DFT results

DFT (PBE) gives B$_6$AlSb$_7$ (Cm) a mass density of 5.631 g/cm3, an average nearest-neighbor distance ⟨d$_{NN}$⟩ of 2.316 Å, a cell length a of 16.75 Å, a unit-cell edge length b of 3.816 Å, a length of lattice vector c of 9.398 Å and a ∠(a, c) of the conventional cell of 112.1 degrees.
DFT (PBE) predicts that Na2LiSb3S6 (P2/m) has a mass density of 3.984 g/cm3, an average nearest-neighbor distance ⟨d$_{NN}$⟩ of 2.669 Å, a cell length a of 6.702 Å, a unit-cell edge length b of 3.948 Å, a length of lattice vector c of 9.630 Å and a ∠(a, c) of the conventional cell of 92.76 degrees.
DFT (PBE) predicts that ZnPb (Pm-3m) has a mass density of 9.227 g/cm3, an average nearest-neighbor distance ⟨d$_{NN}$⟩ of 3.170 Å, a cell length a of 3.661 Å and an average nearest-neighbor distance at the 8-coordinate Zn site of 3.170 Å.
DFT (PBE) predicts that Sc$_4$Ga$_3$BN$_8$ (Pm) has a mass density of 4.282 g/cm3, an average nearest-neighbor distance ⟨d$_{NN}$⟩ of 1.902 Å, a cell length a of 5.903 Å, a unit-cell edge length b of 3.375 Å, a length of lattice vector c of 9.965 Å and a ∠(a, c) of the conventional cell of 90.25 degrees.